DFT results

| formula | symmetry | theory | result |
|---|---|---|---|
| hexagonal Cs3NiCl5 | #193 | r²SCAN+U | V/N 31.6 Å3/atom |
| NaAgMoO4 | Cmcm | DFT-r2SCAN | formation energy per atom -1.77 eV atom⁻¹ |
| BaNi5Ga3 | Cmcm | DFT-r2SCAN | calculated Eg 0.00 eV |
| tetragonal TiNiZn | #107 | DFT-r2SCAN | crystallographic density Dx 7.14 g/cm^3; energy above the lowest-energy combination of other phases 85 meV atom⁻¹; atomization energy per atom 3.90 eV atom⁻¹; density of states at the Fermi energy 0.49 per eV per atom |
| orthorhombic ReAlSi | #43 | DFT-PBE | magnetic moment per atom 0.00 μB per atom |
| paraelectric hexagonal YGaO3 | - | DFT-r2SCAN | V/N 12.4 Å3/atom |
| tetragonal Ti4AlAs | #97 | DFT-r2SCAN | V/N 16.3 Å3/atom |
| tetragonal LaGa2Sn2 | #129 | DFT-PBE | V/N 26.3 Å3/atom |
| cubic AgAu3Sn | #198 | DFT-r2SCAN | crystallographic density Dx 14.03 g/cm^3; energy above the lowest-energy combination of other phases 146 meV atom⁻¹; atomization energy per atom 3.23 eV atom⁻¹; density of states at the Fermi energy 0.26 per eV per atom |
| cubic TiRu2Be | #225 | DFT-r2SCAN | magnetic moment per atom 0.00 μB per atom |
| trigonal Ag2MgTe2 | #164 | DFT-HSE06 | calculated Eg^dir 1.40 eV |
| A-site-ordered perovskite CaCu3Fe4O12 | #204 | r²SCAN+U | formation energy per atom -1.45 eV atom⁻¹ |
| monoclinic Li3V4O8 | #12 | r²SCAN+U | formation energy per atom -2.45 eV atom⁻¹ |
| rhombohedral MgNi6O7 | #148 | r²SCAN+U | formation energy per atom -1.50 eV atom⁻¹ |
| Y6Fe13Sb | I4/mcm | DFT-r2SCAN | formation energy per atom -0.19 eV atom⁻¹ |
| tetragonal SrBe(CN2)2 | #122 | DFT-r2SCAN | crystallographic density Dx 2.99 g/cm^3; energy above the lowest-energy combination of other phases -3 meV atom⁻¹; atomization energy per atom 5.79 eV atom⁻¹ |